Computed values

[r²SCAN shifted to the HSE06 gap] LuO4Ta [P21/c, monoclinic]: direct absorption onset at α = 1 μm⁻¹ = 5.56 eV, calculated excess of the optical onset over the energy gap = 0.19 eV, direct absorption onset at α = 10 μm⁻¹ = 5.74 eV, α_direct at λ = 589 nm = 0.00 per μm, theoretical maximum power conversion efficiency of a 0.5 μm thick solar cell from direct absorption = 0.0 %
[r²SCAN shifted to the HSE06 gap + spin-orbit coupling] BiO5PPb [P-1, triclinic]: direct absorption onset at α = 1 μm⁻¹ = 4.44 eV, calculated excess of the optical onset over the energy gap = 0.08 eV, direct absorption onset at α = 10 μm⁻¹ = 4.62 eV, α_direct at λ = 589 nm = 0.00 per μm, theoretical maximum power conversion efficiency of a 0.5 μm thick solar cell from direct absorption = 0.0 %
[r²SCAN shifted to the HSE06 gap + spin-orbit coupling] alpha-B3BiO6 [C2, monoclinic]: direct absorption onset at α = 1 μm⁻¹ = 5.15 eV, calculated excess of the optical onset over the energy gap = 0.28 eV, direct absorption onset at α = 10 μm⁻¹ = 5.27 eV, α_direct at λ = 589 nm = 0.00 per μm, theoretical maximum power conversion efficiency of a 0.5 μm thick solar cell from direct absorption = 0.0 %
[r²SCAN+U shifted to the HSE06 gap] CaMn2(PO4)2 [C2/c]: direct absorption onset at α = 1 μm⁻¹ = 5.93 eV, calculated excess of the optical onset over the energy gap = 1.05 eV, direct absorption onset at α = 10 μm⁻¹ = 7.33 eV, α_direct at λ = 589 nm = 0.00 per μm, theoretical maximum power conversion efficiency of a 0.5 μm thick solar cell from direct absorption = 0.0 %
[r²SCAN+U+rVV10 shifted to the HSE06 gap] C3H8CoN2O6 [P212121, orthorhombic]: direct absorption onset at α = 1 μm⁻¹ = 4.90 eV, calculated excess of the optical onset over the energy gap = 0.08 eV, direct absorption onset at α = 10 μm⁻¹ = 6.13 eV, α_direct at λ = 589 nm = 0.00 per μm, theoretical maximum power conversion efficiency of a 0.5 μm thick solar cell from direct absorption = 0.0 %
[r²SCAN shifted to the HSE06 gap] BrLa2NO [C2/m, monoclinic]: direct absorption onset at α = 1 μm⁻¹ = 3.36 eV, calculated excess of the optical onset over the energy gap = 0.29 eV, direct absorption onset at α = 10 μm⁻¹ = 4.18 eV, α_direct at λ = 589 nm = 0.00 per μm, theoretical maximum power conversion efficiency of a 0.5 μm thick solar cell from direct absorption = 1.4 %
[r²SCAN+rVV10 shifted to the HSE06 gap] C22H46N6S2 [P-1, triclinic]: direct absorption onset at α = 1 μm⁻¹ = 5.23 eV, calculated excess of the optical onset over the energy gap = 0.04 eV, direct absorption onset at α = 10 μm⁻¹ = 5.42 eV, α_direct at λ = 589 nm = 0.00 per μm, theoretical maximum power conversion efficiency of a 0.5 μm thick solar cell from direct absorption = 0.0 %
[r²SCAN shifted to the HSE06 gap] CsPuO4 [P21/c]: direct absorption onset at α = 1 μm⁻¹ = 3.37 eV, calculated excess of the optical onset over the energy gap = 0.15 eV, direct absorption onset at α = 10 μm⁻¹ = 3.62 eV, α_direct at λ = 589 nm = 0.00 per μm, theoretical maximum power conversion efficiency of a 0.5 μm thick solar cell from direct absorption = 1.9 %
[r²SCAN shifted to the HSE06 gap] BaBi2Nb2O9 [I4/mmm]: direct absorption onset at α = 1 μm⁻¹ = 4.14 eV, calculated excess of the optical onset over the energy gap = 1.31 eV, direct absorption onset at α = 10 μm⁻¹ = 4.27 eV, α_direct at λ = 589 nm = 0.00 per μm, theoretical maximum power conversion efficiency of a 0.5 μm thick solar cell from direct absorption = 0.3 %
[r²SCAN shifted to the HSE06 gap] BeF4LiNa [Pnma, orthorhombic]: direct absorption onset at α = 1 μm⁻¹ = 10.17 eV, calculated excess of the optical onset over the energy gap = 0.20 eV, direct absorption onset at α = 10 μm⁻¹ = 10.50 eV, α_direct at λ = 589 nm = 0.00 per μm, theoretical maximum power conversion efficiency of a 0.5 μm thick solar cell from direct absorption = 0.0 %
[r²SCAN shifted to the HSE06 gap] Cs2F7Pb2Tl [C2/m, monoclinic]: direct absorption onset at α = 1 μm⁻¹ = 4.50 eV, calculated excess of the optical onset over the energy gap = 0.42 eV, direct absorption onset at α = 10 μm⁻¹ = 4.65 eV, α_direct at λ = 589 nm = 0.00 per μm, theoretical maximum power conversion efficiency of a 0.5 μm thick solar cell from direct absorption = 0.0 %
[r²SCAN shifted to the HSE06 gap] AsO8P2Rb [P-3, trigonal]: direct absorption onset at α = 1 μm⁻¹ = 5.77 eV, calculated excess of the optical onset over the energy gap = 0.29 eV, direct absorption onset at α = 10 μm⁻¹ = 5.92 eV, α_direct at λ = 589 nm = 0.00 per μm, theoretical maximum power conversion efficiency of a 0.5 μm thick solar cell from direct absorption = 0.0 %
[r²SCAN+U shifted to the HSE06 gap] BaY2NiO5 [Immm]: direct absorption onset at α = 1 μm⁻¹ = 4.59 eV, calculated excess of the optical onset over the energy gap = 0.93 eV, direct absorption onset at α = 10 μm⁻¹ = 5.07 eV, α_direct at λ = 589 nm = 0.00 per μm, theoretical maximum power conversion efficiency of a 0.5 μm thick solar cell from direct absorption = 0.0 %
[r²SCAN shifted to the HSE06 gap] O12Rb2TeW3 [P31c, trigonal]: direct absorption onset at α = 1 μm⁻¹ = 4.21 eV, calculated excess of the optical onset over the energy gap = 0.09 eV, direct absorption onset at α = 10 μm⁻¹ = 4.95 eV, α_direct at λ = 589 nm = 0.00 per μm, theoretical maximum power conversion efficiency of a 0.5 μm thick solar cell from direct absorption = 0.0 %
[r²SCAN shifted to the HSE06 gap] Li6O6U [R-3m, rhombohedral]: direct absorption onset at α = 1 μm⁻¹ = 4.64 eV, calculated excess of the optical onset over the energy gap = 0.58 eV, direct absorption onset at α = 10 μm⁻¹ = 5.36 eV, α_direct at λ = 589 nm = 0.00 per μm, theoretical maximum power conversion efficiency of a 0.5 μm thick solar cell from direct absorption = 0.0 %
[r²SCAN+U shifted to the HSE06 gap] BaCsO4U [I4mm, tetragonal]: direct absorption onset at α = 1 μm⁻¹ = 5.01 eV, calculated excess of the optical onset over the energy gap = 1.43 eV, direct absorption onset at α = 10 μm⁻¹ = 5.56 eV, α_direct at λ = 589 nm = 0.00 per μm, theoretical maximum power conversion efficiency of a 0.5 μm thick solar cell from direct absorption = 0.1 %
[r²SCAN+rVV10 shifted to the HSE06 gap] F3Sb [R-3, rhombohedral]: direct absorption onset at α = 1 μm⁻¹ = 6.29 eV, calculated excess of the optical onset over the energy gap = 0.39 eV, direct absorption onset at α = 10 μm⁻¹ = 6.76 eV, α_direct at λ = 589 nm = 0.00 per μm, theoretical maximum power conversion efficiency of a 0.5 μm thick solar cell from direct absorption = 0.0 %
[r²SCAN shifted to the HSE06 gap] K2AgInF6 [R-3]: direct absorption onset at α = 1 μm⁻¹ = 4.70 eV, calculated excess of the optical onset over the energy gap = 0.74 eV, direct absorption onset at α = 10 μm⁻¹ = 7.15 eV, α_direct at λ = 589 nm = 0.00 per μm, theoretical maximum power conversion efficiency of a 0.5 μm thick solar cell from direct absorption = 0.0 %
[r²SCAN shifted to the HSE06 gap] BaMo2O8Rb2 [R-3m, rhombohedral]: direct absorption onset at α = 1 μm⁻¹ = 6.16 eV, calculated excess of the optical onset over the energy gap = 0.13 eV, direct absorption onset at α = 10 μm⁻¹ = 6.21 eV, α_direct at λ = 589 nm = 0.00 per μm, theoretical maximum power conversion efficiency of a 0.5 μm thick solar cell from direct absorption = 0.0 %
[r²SCAN+rVV10 shifted to the HSE06 gap] CsGeRbS3 [C2/m, monoclinic]: direct absorption onset at α = 1 μm⁻¹ = 3.79 eV, calculated excess of the optical onset over the energy gap = 0.35 eV, direct absorption onset at α = 10 μm⁻¹ = 4.33 eV, α_direct at λ = 589 nm = 0.00 per μm, theoretical maximum power conversion efficiency of a 0.5 μm thick solar cell from direct absorption = 0.3 %
[r²SCAN shifted to the HSE06 gap] Cs2K2B10O17 [C2/c]: direct absorption onset at α = 1 μm⁻¹ = 7.32 eV, calculated excess of the optical onset over the energy gap = 0.97 eV, direct absorption onset at α = 10 μm⁻¹ = 8.32 eV, α_direct at λ = 589 nm = 0.00 per μm, theoretical maximum power conversion efficiency of a 0.5 μm thick solar cell from direct absorption = 0.0 %
[r²SCAN+rVV10 shifted to the HSE06 gap] Cl6Cs3InTl2 [C2/m, monoclinic]: direct absorption onset at α = 1 μm⁻¹ = 4.15 eV, calculated excess of the optical onset over the energy gap = 0.42 eV, direct absorption onset at α = 10 μm⁻¹ = 4.72 eV, α_direct at λ = 589 nm = 0.00 per μm, theoretical maximum power conversion efficiency of a 0.5 μm thick solar cell from direct absorption = 0.1 %
[r²SCAN shifted to the HSE06 gap] BS4SrY [P21/m, monoclinic]: direct absorption onset at α = 1 μm⁻¹ = 3.40 eV, calculated excess of the optical onset over the energy gap = 0.77 eV, direct absorption onset at α = 10 μm⁻¹ = 4.32 eV, α_direct at λ = 589 nm = 0.00 per μm, theoretical maximum power conversion efficiency of a 0.5 μm thick solar cell from direct absorption = 1.7 %
[r²SCAN+rVV10 shifted to the HSE06 gap] PtC10N2H8Cl2F2 [P-1, triclinic]: direct absorption onset at α = 1 μm⁻¹ = 4.14 eV, calculated excess of the optical onset over the energy gap = 0.46 eV, direct absorption onset at α = 10 μm⁻¹ = 4.19 eV, α_direct at λ = 589 nm = 0.00 per μm, theoretical maximum power conversion efficiency of a 0.5 μm thick solar cell from direct absorption = 0.2 %